DFT results

ordered Bi2Te1.5S1.5 [#31]; r2SCAN+D3(BJ); mean electron effective mass 0.29 electron masses
ordered In0.2Ga0.8P0.8Sb0.2 [#8]; N12; mean electron effective mass 0.09 electron masses
Cd5MgS4Se2 [Pmm2]; LDA; mean electron effective mass 0.11 electron masses
MgSnHg2S4 [#121]; PBEsol (remark: doubtful); mean electron effective mass 0.52 electron masses
Rb2KAu3Bi2 [R-3m]; r2SCAN; mean electron effective mass 0.32 electron masses
Sr4SnS5 [#166]; r2SCAN; mean electron effective mass 0.43 electron masses
Nb2VMn3Al6 [#44]; LAK; mean electron effective mass 0.58 electron masses
Pb3Sn2Se4Te [R3m]; mBEEF; mean electron effective mass 0.17 electron masses
ordered ZnSe0.5Te0.5 [#156]; r2SCAN+SOC; mean electron effective mass 0.12 electron masses
ordered Ga0.5Al0.5P0.5Sb0.5 [#25]; rMGGAC; mean electron effective mass 0.19 electron masses
ordered In0.5Al0.5As0.25Sb0.75 [#25]; r2SCAN (remark: doubtful); mean electron effective mass 0.07 electron masses
Fr4ClBr3 [Pm-3m]; r2SCAN; mean electron effective mass 0.35 electron masses
ordered NaMgSb0.5As0.5 [#129], 2 + 2 superlattice; r2SCAN+rVV10; mean electron effective mass 0.18 electron masses
GaNbO4 [#216]; PBEsol (remark: doubtful); mean electron effective mass 0.89 electron masses
KrCl2 [#136]; r2SCAN+rVV10 (remark: doubtful); mean electron effective mass 1.15 electron masses
ordered Ge0.2Si0.8C [#160]; LDA; mean electron effective mass 0.29 electron masses
AgIn3Sb2Te2 [#115]; HISS+SOC; mean electron effective mass 0.05 electron masses
LiIrTe2 [#164]; r2SCAN+D3(BJ)-ATM (remark: doubtful: the gap is so narrow that the bands may be inverted); mean electron effective mass 0.53 electron masses
ordered LiSrP0.5As0.5 [#187]; r2SCAN; mean electron effective mass 0.45 electron masses
Na2ScSbS4 [#10]; revTPSS; mean electron effective mass 0.86 electron masses
PNSe [#145]; AM05; mean electron effective mass 0.92 electron masses
SrZnO2 [#166]; r2SCAN; mean electron effective mass 0.55 electron masses
Cu2GaBSe4 [#82]; r2SCAN; mean electron effective mass 0.13 electron masses
ZnAlNO [#29]; PBEsol; mean electron effective mass 0.28 electron masses